Calculated properties

Zr₄PtZn intermetallic in C2/m | PBEsol | enthalpy of formation: -0.48 eV per atom